Q: What does LAK on r²SCAN geometries give for an O atom (bonded to 1 In and 2 Zn at 1.88 to 2.08 Å) in amorphous In-Ga-Zn oxide (In:Ga:Zn = 1:1:2) (defect-free, quenched sample 3) (remark: such values missed their lab check; a learned potential made the glass)?
A: The ¹⁷O QCC (C_Q) is 4.11 MHz.

Task: estimate the r²SCAN result for an O atom (bonded to 3 In at 2.02 to 2.12 Å) in low-density non-crystalline InGaZnO₄ (mass density 5.53 g/cm³) (quenched sample no. 8, free of defects) (remark: such values missed their lab check; a learned potential made the glass).
Answer: ¹⁷O QCC (C_Q) 5.19 MHz and quadrupolar asymmetry parameter ηQ 0.33

Task: estimate the r²SCAN result for an O atom (bonded to 3 In and 1 Ga; 3.03 Å from the defect) at an O vacancy (charge 0; the missing O was bonded to 3 In and 1 Zn; nearest metals In at 1.9 Å, In at 2.2 Å, Zn at 2.3 Å, In at 2.3 Å and Zn at 3.2 Å) in amorphous In-Ga-Zn oxide (In:Ga:Zn = 4:2:3) (remark: such values missed their lab check; a learned potential made the glass; it may ionize in a larger cell).
Answer: ¹⁷O QCC (C_Q) 2.37 MHz and quadrupolar asymmetry parameter ηQ 0.69

Q: What does r²SCAN give for an O atom (bonded to 1 Ga and 2 Zn; 3.71 Å from the defect) at an O vacancy (charge 0; the missing O was bonded to 4 Zn; nearest metals Zn at 1.5 Å, Zn at 1.6 Å, Zn at 2.3 Å, Zn at 2.4 Å and Zn at 3.6 Å) in amorphous Ga-Zn oxide (Ga:Zn = 1:5) (remark: such values missed their lab check; a learned potential made the glass)?
A: The ¹⁷O QCC (C_Q) is 4.64 MHz and the quadrupolar asymmetry parameter ηQ is 0.68.